First-principles data

When an O atom (bonded to 2 In and 1 Ga; to 2 In and 2 Ga without the defect; 3.96 Å from the defect) at an O vacancy holding two H (charge +2; as one H on metal and a hydroxyl; the missing O was bonded to 1 In, 1 Ga and 1 Zn; nearest metals Ga at 1.6 Å, Zn at 2.0 Å, Zn at 3.0 Å, In at 3.0 Å and In at 3.6 Å) in reduced-density amorphous InGaZnO4 (ρ = 5.24 g cm⁻³) is calculated with HSE06 on r2SCAN geometries (remark: such values missed their lab check; a learned potential made the glass), the quadrupole coupling C_Q of ¹⁷O is -2.67 MHz.